Calculated properties

HSE06 run on Rb2PdSSe [Cmc21], (100) surface, thickness t = 7.4 Å finished: mean nearest-neighbour distance = 2.682 angstrom, z_max − z_min of the slab's atomic positions = 6.514 angstrom, shortest nearest-neighbor distance = 2.232 angstrom